First-principles data

formula, system, theory, remark, transition level above valence band of amorphous In2O3 (+6/+2) [eV]
S-decorated O vacancy near the interface of amorphous HfO2 on amorphous In2O3, 2.0 Å into the amorphous HfO2 from interface 1, TASK, one site in one model; includes a wider rearrangement of the stack; the same calculation in HSE06 missed its lab check, 1.17